According to r²SCAN+rVV10 with HSE06 band edges, the zirconium trisulfide/tin diselenide vdW heterojunction (remark: this method failed a lab check: barrier for holes) has a VBM of SnSe2 relative to ZrS3 of 0.174 eV.
At the r²SCAN+rVV10 with HSE06 band edges level, CdI2 on Cu2WS4 (remark: this method failed a lab check: barrier for holes) shows a VBM of Cu2WS4 relative to CdI2 of 0.307 eV.
At the r²SCAN+rVV10 with HSE06 band edges level, the bismuth oxychloride/platinum dioxide vdW heterojunction (remark: this method failed a lab check: barrier for holes) shows a VBM of PtO2 relative to BiOCl of -0.0998 eV.
According to r²SCAN+rVV10 with HSE06 band edges, Sb2Te2Se on WSe2 (remark: this method failed a lab check: barrier for holes) has a VBM of WSe2 relative to Sb2Te2Se of -0.0733 eV.
According to r²SCAN+rVV10 with HSE06 band edges, the molybdenum disulfide/SiH vdW heterojunction (remark: this method failed a lab check: barrier for holes) has a VBM of SiH relative to MoS2 of 0.701 eV.
At the r²SCAN+rVV10 with HSE06 band edges level, the CaFI/bismuth selenide vdW heterojunction (remark: this method failed a lab check: barrier for holes) shows a VBM of Bi2Se3 relative to CaFI of 0.699 eV.
According to r²SCAN+rVV10 with HSE06 band edges, the CaFI/In2Se3-tet vdW heterojunction (remark: this method failed a lab check: barrier for holes) has a VBM of In2Se3-tet relative to CaFI of 1.54 eV.
At the r²SCAN+rVV10 with HSE06 band edges level, the tungsten sulfoselenide/molybdenum ditelluride vdW heterojunction (remark: this method failed a lab check: barrier for holes) shows a VBM of MoTe2 relative to WSeS of 0.782 eV.